Calculated properties

- MoRuRhIr in Pmmm: DFT-r2SCAN asymmetry parameter of the electric field gradient at Rh 0.46, principal component of the electric field gradient at the iridium site 3.07 ×10²¹ V/m², asymmetry parameter of the electric field gradient at Ir 0.25
- Au1 Br2 Cl6 Cs1 in No. 1, 197Au Mössbauer spectrum: r2SCAN+rVV10 Au quadrupole splitting -0.25 mm/s, principal component of the electric field gradient at the gold site -2.23 ×10²¹ V/m², asymmetry parameter of the electric field gradient at Au 0.66
- AlLuMgLaOx glass (Al:Lu:Mg:La = 71:14:10:5): r2SCAN+U with HSE06's shift (remark: a learned potential made the glass) calculated band gap energy by the Tauc method 5.537 eV, n at 633 nm 1.733
- osmium(VII) oxide pentafluoride (OsOF₅) in No. 33, 189Os Mössbauer spectrum: r2SCAN+rVV10 Os quadrupole coupling constant -4.55 mm/s, principal component of the electric field gradient at the osmium site -6.39 ×10²¹ V/m², asymmetry parameter of the electric field gradient at Os 0.03
- Hf1 Ni3 Pt4 in No. 139: DFT-r2SCAN principal component of the electric field gradient at the hafnium site -11.2 ×10²¹ V/m², unsigned quadrupole coupling constant (QCC) of Hf 915 MHz, highest Hf NQR frequency 196 MHz, principal component of the electric field gradient at the platinum site 9.76 ×10²¹ V/m², asymmetry parameter of the electric field gradient at Pt 0.26
- Cd4 Mg1 O5 in No. 82: DFT-r2SCAN one-dimensional rms displacement of Mg atoms at 0 K 0.052 angstrom, one-dimensional rms displacement of Cd atoms at 0 K 0.042 angstrom, one-dimensional rms displacement of O atoms at 0 K 0.058 angstrom
- silver orthoarsenate (Ag₃AsO₄) in No. 15: HSE06 + spin-orbit coupling intrinsic carrier conc. (T = 600 K) 3.9e+14 per cm³
- Ir1 Mg1 Rh1 V1 in No. 99: DFT-r2SCAN principal component of the electric field gradient at the iridium site 15.0 ×10²¹ V/m², asymmetry parameter of the electric field gradient at Ir 0.00
- Ba2BN2F in Pnma, Si on B's site, in the growth that favours it most: r2SCAN with HSE06 band edges formation energy at the VBM for charge state +1 1.25 eV
- Os1 P4 Ru1 in No. 10: DFT-r2SCAN principal component of the electric field gradient at the osmium site 41.0 ×10²¹ V/m², asymmetry parameter of the electric field gradient at Os 0.70
- Ba1 Ga1 H1 Sn1 in No. 156, substitutional Cr on the Ga site (CrGa): DFT-HSE06 transition level ε(-1/-2) measured from the VBM 0.70 eV, transition level ε(-1/-2) measured down from the CBM 0.12 eV
- Hg1 Ir2 O6 Pd1 in No. 65: DFT-r2SCAN principal component of the electric field gradient at the mercury site 12.8 ×10²¹ V/m², asymmetry parameter of the electric field gradient at Hg 0.55, unsigned quadrupole coupling constant (QCC) of Hg 120 MHz, highest Hg NQR frequency 62.9 MHz, principal component of the electric field gradient at the iridium site 10.7 ×10²¹ V/m², asymmetry parameter of the electric field gradient at Ir 0.45
- Ag2 F6 P1 in No. 15: DFT-r2SCAN real part of the dielectric function at 633 nm 2.0, optical dielectric constant (imaginary part, 633 nm) 0.05
- K8Br4Cl3 in C2/m: r2SCAN+rVV10 net magnetization 0.0 μ_B/atom
- lead bromide (100)/rubidium hexachloroplatinate (110) heterostructure: r2SCAN+rVV10 with HSE06 band edges (remark: this method missed its lab check) ΔEc (PbBr₂ relative to Rb₂PtCl₆) 1.22 eV
- gallium monophosphide (GaP) in No. 216, Laᵢ migration, zinc-blende, q = +3: DFT-HSE06 ΔEm for 3D migration 0.68 eV
- Au2HfTe3 in C2/m, holes: r2SCAN + spin-orbit coupling (remark: The undoped crystal's own electrons and holes change the coefficient by 10 μV/K or more up to 10¹⁹ per cm³ at 600 K and up to 10²⁰ at 900 K, and the second set's often at heavier doping and lower temperature too. Those values, of which some even have their sign reversed, hang on the gap, and on giving electrons and holes the same relaxation time. r2SCAN usually makes a gap too narrow. HSE06 gives these bands a gap of 0.71 eV) thermoelectric power at 600 K and a carrier density of 1e+18 cm⁻³ 23 μV/K
- a-Ta₂₈.₅₇O₇₁.₄₃ (at.%), substitutional Ag on the Ta site (AgTa), site-averaged: DFT-HSE06 (remark: this method failed its lab check; a learned potential made the glass) transition level ε(-1/-2) measured from the VBM 2.18 eV, transition level ε(-1/-2) measured down from the CBM 2.70 eV, transition level ε(-2/-3) measured from the VBM 2.10 eV, transition level ε(-2/-3) measured down from the CBM 2.78 eV, transition level ε(-3/-4) measured from the VBM 2.48 eV, transition level ε(-3/-4) measured down from the CBM 2.41 eV
- Cmcm Pd3Te2(010) on Pa-3 RuS2(100): r2SCAN+rVV10 (remark: this method failed a lab check: work of separation) W_sep 1.51 J/m²
- amorphous TiO2, interstitial C: DFT-HSE06 (remark: this method missed its lab check; a learned potential made the glass; only 3 of 6 sites gave a value) standard deviation over sites of the vertical charge transition level above the VBM, charge +1 to +2 0.08 eV, standard deviation over sites of the vertical charge transition level above the VBM, charge 0 to +1 0.34 eV
- Au1 La2 Pd2 in No. 65: DFT-r2SCAN principal component of the electric field gradient at the gold site -29.5 ×10²¹ V/m², asymmetry parameter of the electric field gradient at Au 0.08, unsigned quadrupole coupling constant (QCC) of Au 390 MHz, highest Au NQR frequency 195 MHz
- Pb1 Sb2 Te4 in No. 166, CB electrons: r2SCAN + spin-orbit coupling (remark: The undoped crystal's own electrons and holes change the coefficient by 10 μV/K or more up to 10¹⁸ per cm³ at 300 K, up to 10¹⁹ at 600 K and up to 10²⁰ at 900 K, and the second set's often at heavier doping and lower temperature too. Those values, of which some even have their sign reversed, hang on the gap, and on giving electrons and holes the same relaxation time. r2SCAN can close a real gap. HSE06 gives these bands a gap of 0.12 eV) thermoelectric power at 900 K and a carrier density of 1e+18 cm⁻³ 6 μV/K
- Ge1 Pt1 Sr2 in No. 11: DFT-r2SCAN principal component of the electric field gradient at the platinum site -47.4 ×10²¹ V/m², asymmetry parameter of the electric field gradient at Pt 0.10, asymmetry parameter of the electric field gradient at Ge 0.52
- VB2O4 in C2/c: r2SCAN + spin-orbit coupling m_orb(V) for M ∥ [0.14 0 1] -0.026 μB, m_orb(V) for M ∥ [1 0 0.07] -0.021 μB
- Ir1 N1 Sr1 in No. 131: DFT-r2SCAN unsigned quadrupole coupling constant (QCC) of Ir 1101 MHz, highest Ir NQR frequency 551 MHz
- γ-manganese tetraphosphide: GW (G0W0 from r2SCAN) calculated energy band gap 0.9 eV [experimental value: MnP4 (monoclinic 8-layer (8L), C2/c): band gap = 0.28 eV (single crystal, thermal gap, twice the resistivity activation energy, resistivity vs temperature)]
- Cu1 Fe1 Pt1 in No. 11: r2SCAN + spin-orbit coupling m_orb(Fe) for M ∥ [1 0 −0.44] 0.061 μB, m_orb(Pt) for M ∥ [1 0 −0.44] 0.069 μB, m_orb(Cu) for M ∥ [1 0 −0.44] 0.001 μB, orbital magnetic moment of iron with spins along the b axis 0.068 μB, orbital magnetic moment of platinum with spins along the b axis 0.079 μB, orbital magnetic moment of copper with spins along the b axis -0.003 μB
- Li4 P2 Sr1 in No. 166, Sr self-interstitial (Srᵢ): r2SCAN with HSE06 band edges (remark: further charges may be stable) transition level ε(+2/+1) measured from the VBM 1.54 eV, transition level ε(+2/+1) measured down from the CBM 0.11 eV, transition level ε(+1/0) measured from the VBM 1.62 eV, transition level ε(+1/0) measured down from the CBM 0.03 eV
- Cu1 Li6 Pt2 in No. 166: DFT-r2SCAN principal component of the electric field gradient at the platinum site -23.2 ×10²¹ V/m², asymmetry parameter of the electric field gradient at Pt 0.00
- Ir1 O5 Rb1 Sr2 in No. 71: r2SCAN shifted to the HSE06 gap direct absorption coefficient at 589 nm 25 per μm
- Al2 Cu3 Ga1 Se6 in No. 5: HSE06 + spin-orbit coupling relaxation-time-normalized electrical conductivity of the undoped crystal at 900 K 4.1e-05 ×10¹⁸ per Ω m s
- Ca4 O9 Ta2 in No. 165, CB electrons: HSE06 + spin-orbit coupling (remark: The electrons are so heavy that they may hop rather than move in bands, which the calculation assumes) maximum power factor divided by relaxation time at 300 K 8.5 ×10¹⁰ W/(m K² s), maximum power factor divided by relaxation time at 600 K 11 ×10¹⁰ W/(m K² s), maximum power factor divided by relaxation time at 900 K 11 ×10¹⁰ W/(m K² s)